At the PET-OMat-S+D3(BJ) (machine-learned potential) level, mercury(I) fluoride (space group #139) (at a pressure of 0.5 GPa) (remark: without LO-TO splitting) shows a highest phonon wavenumber at q = 0 (without LO–TO splitting) of 324 cm-1.
According to PET-OMAD-S (machine-learned potential), Al₈P₃Sb₅ (space group #156) (remark: without LO-TO splitting) has a highest phonon wavenumber at q = 0 (without LO–TO splitting) of 415 cm-1.
According to DFT (r2SCAN), SnHgS2 (space group P-3m1) (remark: without LO-TO splitting) has a highest phonon wavenumber at q = 0 (without LO–TO splitting) of 348 cm-1.
According to PET-OMat-S (machine-learned potential), Ir7Sb (space group Fm-3m) (remark: without LO-TO splitting) has a highest phonon wavenumber at q = 0 (without LO–TO splitting) of 198 cm-1.
According to DFT (PBEsol), Y₂PbSi (space group #38) (remark: without LO-TO splitting) has a highest phonon wavenumber at q = 0 (without LO–TO splitting) of 265 cm-1.
According to MACE-MPA-0 (machine-learned potential), La₂NiCuGe₂ (space group #187) (remark: without LO-TO splitting) has a highest phonon wavenumber at q = 0 (without LO–TO splitting) of 198 cm-1.
At the EAM (force field) level, FePtPdNi (space group #25) (remark: without LO-TO splitting) shows a highest phonon wavenumber at q = 0 (without LO–TO splitting) of 255 cm-1.
According to PET-OMat-S (machine-learned potential), Mg4SSe2Te (space group I-42m) (remark: without LO-TO splitting) has a highest phonon wavenumber at q = 0 (without LO–TO splitting) of 307 cm-1.
According to SevenNet-l3i5 (machine-learned potential), YNaSn₂S₄ (space group #10) (remark: without LO-TO splitting) has a highest phonon wavenumber at q = 0 (without LO–TO splitting) of 247 cm-1.
At the PET-OMat-S (machine-learned potential) level, Au₈Mg₃ (space group #12) (remark: without LO-TO splitting) shows a highest phonon wavenumber at q = 0 (without LO–TO splitting) of 246 cm-1.
According to hybrid DFT (HSE06), La₃Pt₂CuIn₃ (space group #189) (remark: without LO-TO splitting) has a highest phonon wavenumber at q = 0 (without LO–TO splitting) of 163 cm-1.
According to PET-OMat-S (machine-learned potential), CrTi₅ZrN₇ (space group #160) (remark: without LO-TO splitting) has a highest phonon wavenumber at q = 0 (without LO–TO splitting) of 585 cm-1.
According to HSE06+D3(BJ), C₈H₁₂O₄ (space group #2) (at a pressure of 4 GPa) (remark: without LO-TO splitting) has a highest phonon wavenumber at q = 0 (without LO–TO splitting) of 3678 cm-1.
According to DFT (r2SCAN), plutonium (space group #70) (+1.2% (010) biaxial strain) (remark: without LO-TO splitting) has a highest phonon wavenumber at q = 0 (without LO–TO splitting) of 207 cm-1.
According to DFT (PBEsol), BaAl₂ZrO₆ (space group #148) (remark: without LO-TO splitting) has a highest phonon wavenumber at q = 0 (without LO–TO splitting) of 640 cm-1.
According to DFT (PBEsol), NaLi₂AcP₂ (space group #164) (remark: without LO-TO splitting) has a highest phonon wavenumber at q = 0 (without LO–TO splitting) of 379 cm-1.
At the Stillinger-Weber (force field) level, Cd₃Hg₅S₄Se₄ (space group #156) (remark: without LO-TO splitting) shows a highest phonon wavenumber at q = 0 (without LO–TO splitting) of 356 cm-1.
At the DFT (PBEsol) level, K2CdSiS4 (space group I-42m) (remark: without LO-TO splitting) shows a highest phonon wavenumber at q = 0 (without LO–TO splitting) of 518 cm-1.
At the DFT (PBEsol) level, Be₄FePb (space group #216) (remark: without LO-TO splitting) shows a highest phonon wavenumber at q = 0 (without LO–TO splitting) of 681 cm-1.
At the SOGGA level, AgFeIr₂ (space group #225) (remark: without LO-TO splitting) shows a highest phonon wavenumber at q = 0 (without LO–TO splitting) of 232 cm-1.
According to EAM (force field), Zr5Pt3 (space group P-4m2) (remark: without LO-TO splitting) has a highest phonon wavenumber at q = 0 (without LO–TO splitting) of 301 cm-1.
At the PET-OMat-S (machine-learned potential) level, MgHg2Be2S5 (space group I-4m2) (remark: without LO-TO splitting) shows a highest phonon wavenumber at q = 0 (without LO–TO splitting) of 541 cm-1.
At the SevenNet-l3i5 (machine-learned potential) level, Sn₄Zn₂S₃Se₃ (space group #12) (remark: without LO-TO splitting) shows a highest phonon wavenumber at q = 0 (without LO–TO splitting) of 223 cm-1.
According to CHGNet 0.3.0+D3(BJ) (machine-learned potential), Sc3In3WO12 (space group R3) (remark: without LO-TO splitting) has a highest phonon wavenumber at q = 0 (without LO–TO splitting) of 766 cm-1.
At the BEEF-vdW level, FeCo₂Zn (space group #225) (remark: without LO-TO splitting) shows a highest phonon wavenumber at q = 0 (without LO–TO splitting) of 258 cm-1.
At the MACE-MPA-0 (machine-learned potential) level, Mo₂CrNiN (space group #123) (remark: without LO-TO splitting) shows a highest phonon wavenumber at q = 0 (without LO–TO splitting) of 496 cm-1.
According to PET-OMat-S (machine-learned potential), Fe2Co3Ge (space group C2/m) (remark: without LO-TO splitting) has a highest phonon wavenumber at q = 0 (without LO–TO splitting) of 287 cm-1.
According to MACE-MPA-0 (machine-learned potential), La₂MgN₃ (space group #71) (remark: without LO-TO splitting) has a highest phonon wavenumber at q = 0 (without LO–TO splitting) of 603 cm-1.
At the r2SCAN+D3(BJ) level, C₄H₄N₈O₂ (space group #14) (at a pressure of 1.5 GPa) (remark: without LO-TO splitting) shows a highest phonon wavenumber at q = 0 (without LO–TO splitting) of 3379 cm-1.
According to MACE-MPA-0 (machine-learned potential), Nb₂BiN₆ (space group #12) (remark: doubtful: it relaxed to a cell whose proportions differ from the given one's by over 8%; without LO-TO splitting) has a highest phonon wavenumber at q = 0 (without LO–TO splitting) of 650 cm-1.
According to hybrid DFT (HSE06), Rh₂ZnNiBi₈ (space group #139) (remark: without LO-TO splitting) has a highest phonon wavenumber at q = 0 (without LO–TO splitting) of 132 cm-1.
According to DFT (r2SCAN), HfTi₃C₂N₂ (space group #166) (remark: without LO-TO splitting) has a highest phonon wavenumber at q = 0 (without LO–TO splitting) of 706 cm-1.